| Compound | Space group | Method | Result |
|---|---|---|---|
| BaPt2Se3 | P41212 | r2SCAN+rVV10 | minimum Pt–Se interatomic distance 2.39 Å; minimum Ba–Se interatomic distance 3.39 Å |
| C24H30N6O6S4 | P-1 | r2SCAN+rVV10 | minimum H–N interatomic distance 1.01 Å; minimum C–H interatomic distance 1.08 Å; minimum C–N interatomic distance 1.33 Å; C–C nearest-neighbor distance 1.37 Å; minimum O–S interatomic distance 1.46 Å; minimum C–S interatomic distance 1.71 Å |
| hexagonal La5Ge3P | P63/mcm | r2SCAN meta-GGA | minimum La–P interatomic distance 2.89 Å; minimum La–Ge interatomic distance 3.21 Å |
| monoclinic C8H10O2 | P21/c | r2SCAN+rVV10 | minimum H–O interatomic distance 1.01 Å; minimum C–H interatomic distance 1.09 Å; minimum C–O interatomic distance 1.23 Å; C–C nearest-neighbor distance 1.33 Å |
| hexagonal FeHf6Se2 | P-62m | r2SCAN meta-GGA | minimum Hf–Fe interatomic distance 2.53 Å; minimum Hf–Se interatomic distance 2.85 Å |
| CdBeSe2 | Cm | r2SCAN meta-GGA | minimum Be–Se interatomic distance 2.22 Å; minimum Cd–Se interatomic distance 2.62 Å |
| hexagonal PtMg3Sc3Si2 | P-62m | r2SCAN meta-GGA | minimum Mg–Pt interatomic distance 2.65 Å; minimum Mg–Si interatomic distance 2.67 Å; minimum Sc–Pt interatomic distance 2.89 Å |
| YCdIO6 | P-31c | r2SCAN meta-GGA | minimum I–O interatomic distance 1.89 Å; minimum Y–O interatomic distance 2.26 Å; minimum Cd–O interatomic distance 2.36 Å |
| Ba3IrO6 | C2/m | r2SCAN meta-GGA | minimum Ir–O interatomic distance 1.94 Å; minimum Ba–O interatomic distance 2.55 Å |
| monoclinic C14H18O8 | P21 | r2SCAN+rVV10 | minimum C–H interatomic distance 1.08 Å; minimum C–O interatomic distance 1.21 Å |
| Mg2NiCuGa4 | Amm2 | r2SCAN meta-GGA | minimum Ni–Ga interatomic distance 2.43 Å; minimum Cu–Ga interatomic distance 2.48 Å; minimum Mg–Ni interatomic distance 2.62 Å; minimum Mg–Cu interatomic distance 2.63 Å |
| hexagonal BiSnRh2 | P-6m2 | r2SCAN meta-GGA | minimum Rh–Sn interatomic distance 2.71 Å; minimum Rh–Bi interatomic distance 2.74 Å |
| orthorhombic Au2KRbS2 | Amm2 | r2SCAN+rVV10 | minimum Au–S interatomic distance 2.32 Å; minimum K–S interatomic distance 3.26 Å; minimum Rb–S interatomic distance 3.28 Å |
| Gd3Ru | Pnma | r2SCAN meta-GGA | minimum Gd–Ru interatomic distance 2.72 Å |
| YAgZnAl | F-43m | r2SCAN meta-GGA | minimum Ag–Al interatomic distance 2.90 Å; minimum Y–Ag interatomic distance 2.90 Å; minimum Y–Zn interatomic distance 2.90 Å |
| LiRhPdIn | F-43m | r2SCAN meta-GGA | minimum Li–Pd interatomic distance 2.69 Å; minimum Li–Rh interatomic distance 2.69 Å; minimum Rh–In interatomic distance 2.69 Å |